{"formula": "K2PtO2", "sg": "Cmc21", "xc": "r2SCAN shifted to the HSE06 gap", "photon energy at which the direct absorption coefficient reaches 1 μm⁻¹ [eV]": 3.77, "calculated onset–gap separation (E_onset − E_gap) [eV]": 0.25, "photon energy at which the direct absorption coefficient reaches 10 μm⁻¹ [eV]": 4.61, "linear absorption coefficient (direct transitions, 589 nm) [per μm]": 0.00, "theoretical maximum power conversion efficiency of a 0.5 μm thick solar cell from direct absorption [%]": 0.4}
{"formula": "RbLiZn2O3", "sg": "P42/mnm", "xc": "r2SCAN shifted to the HSE06 gap", "photon energy at which the direct absorption coefficient reaches 1 μm⁻¹ [eV]": 3.67, "calculated onset–gap separation (E_onset − E_gap) [eV]": 0.02, "photon energy at which the direct absorption coefficient reaches 10 μm⁻¹ [eV]": 4.34, "linear absorption coefficient (direct transitions, 589 nm) [per μm]": 0.00, "theoretical maximum power conversion efficiency of a 0.5 μm thick solar cell from direct absorption [%]": 0.6}
{"formula": "Cs3Ca2I7", "sg": "I4/mmm", "xc": "r2SCAN+rVV10 shifted to the HSE06 gap", "photon energy at which the direct absorption coefficient reaches 1 μm⁻¹ [eV]": 5.28, "calculated onset–gap separation (E_onset − E_gap) [eV]": 0.54, "photon energy at which the direct absorption coefficient reaches 10 μm⁻¹ [eV]": 5.40, "linear absorption coefficient (direct transitions, 589 nm) [per μm]": 0.00, "theoretical maximum power conversion efficiency of a 0.5 μm thick solar cell from direct absorption [%]": 0.0}
{"formula": "Cr2O2BrF", "sg": "Pmm2", "xc": "r2SCAN+U+rVV10 shifted to the HSE06 gap", "photon energy at which the direct absorption coefficient reaches 1 μm⁻¹ [eV]": 3.35, "calculated onset–gap separation (E_onset − E_gap) [eV]": 0.10, "photon energy at which the direct absorption coefficient reaches 10 μm⁻¹ [eV]": 4.16, "linear absorption coefficient (direct transitions, 589 nm) [per μm]": 0.00, "theoretical maximum power conversion efficiency of a 0.5 μm thick solar cell from direct absorption [%]": 1.9}
{"formula": "Fr2(NO2)(NO3)", "sg": "Ima2", "xc": "r2SCAN shifted to the HSE06 gap", "photon energy at which the direct absorption coefficient reaches 1 μm⁻¹ [eV]": 4.31, "calculated onset–gap separation (E_onset − E_gap) [eV]": 0.07, "photon energy at which the direct absorption coefficient reaches 10 μm⁻¹ [eV]": 6.33, "linear absorption coefficient (direct transitions, 589 nm) [per μm]": 0.00, "theoretical maximum power conversion efficiency of a 0.5 μm thick solar cell from direct absorption [%]": 0.0}
{"formula": "Sr6Lu2Al4O15", "sg": "C2", "xc": "r2SCAN shifted to the HSE06 gap", "photon energy at which the direct absorption coefficient reaches 1 μm⁻¹ [eV]": 5.84, "calculated onset–gap separation (E_onset − E_gap) [eV]": 0.13, "photon energy at which the direct absorption coefficient reaches 10 μm⁻¹ [eV]": 6.92, "linear absorption coefficient (direct transitions, 589 nm) [per μm]": 0.00, "theoretical maximum power conversion efficiency of a 0.5 μm thick solar cell from direct absorption [%]": 0.0}
{"formula": "LiPaF6", "sg": "R-3", "xc": "r2SCAN shifted to the HSE06 gap", "photon energy at which the direct absorption coefficient reaches 1 μm⁻¹ [eV]": 6.85, "calculated onset–gap separation (E_onset − E_gap) [eV]": 0.16, "photon energy at which the direct absorption coefficient reaches 10 μm⁻¹ [eV]": 7.55, "linear absorption coefficient (direct transitions, 589 nm) [per μm]": 0.00, "theoretical maximum power conversion efficiency of a 0.5 μm thick solar cell from direct absorption [%]": 0.0}
{"formula": "CoTi3Sn2(PO4)6", "sg": "P1", "xc": "r2SCAN+U shifted to the HSE06 gap", "photon energy at which the direct absorption coefficient reaches 1 μm⁻¹ [eV]": 3.27, "calculated onset–gap separation (E_onset − E_gap) [eV]": 0.04, "photon energy at which the direct absorption coefficient reaches 10 μm⁻¹ [eV]": 4.10, "linear absorption coefficient (direct transitions, 589 nm) [per μm]": 0.00, "theoretical maximum power conversion efficiency of a 0.5 μm thick solar cell from direct absorption [%]": 1.9}
{"formula": "RbMg(NH)(NH2)", "sg": "Pnma", "xc": "r2SCAN+rVV10 shifted to the HSE06 gap", "photon energy at which the direct absorption coefficient reaches 1 μm⁻¹ [eV]": 3.36, "calculated onset–gap separation (E_onset − E_gap) [eV]": 0.18, "photon energy at which the direct absorption coefficient reaches 10 μm⁻¹ [eV]": 5.33, "linear absorption coefficient (direct transitions, 589 nm) [per μm]": 0.00, "theoretical maximum power conversion efficiency of a 0.5 μm thick solar cell from direct absorption [%]": 2.0}
{"formula": "C9H8Br2O", "sg": "P21/c", "xc": "r2SCAN+rVV10 shifted to the HSE06 gap", "photon energy at which the direct absorption coefficient reaches 1 μm⁻¹ [eV]": 5.00, "calculated onset–gap separation (E_onset − E_gap) [eV]": 0.23, "photon energy at which the direct absorption coefficient reaches 10 μm⁻¹ [eV]": 5.00, "linear absorption coefficient (direct transitions, 589 nm) [per μm]": 0.00, "theoretical maximum power conversion efficiency of a 0.5 μm thick solar cell from direct absorption [%]": 0.0}
{"formula": "RbBiCl14", "sg": "P1", "xc": "r2SCAN+rVV10 shifted to the HSE06 gap", "photon energy at which the direct absorption coefficient reaches 1 μm⁻¹ [eV]": 3.77, "calculated onset–gap separation (E_onset − E_gap) [eV]": 0.05, "photon energy at which the direct absorption coefficient reaches 10 μm⁻¹ [eV]": 4.01, "linear absorption coefficient (direct transitions, 589 nm) [per μm]": 0.00, "theoretical maximum power conversion efficiency of a 0.5 μm thick solar cell from direct absorption [%]": 0.4}
{"formula": "Sr8PtSi2O14", "sg": "C2", "xc": "r2SCAN shifted to the HSE06 gap", "photon energy at which the direct absorption coefficient reaches 1 μm⁻¹ [eV]": 4.18, "calculated onset–gap separation (E_onset − E_gap) [eV]": 0.14, "photon energy at which the direct absorption coefficient reaches 10 μm⁻¹ [eV]": 5.47, "linear absorption coefficient (direct transitions, 589 nm) [per μm]": 0.00, "theoretical maximum power conversion efficiency of a 0.5 μm thick solar cell from direct absorption [%]": 0.0}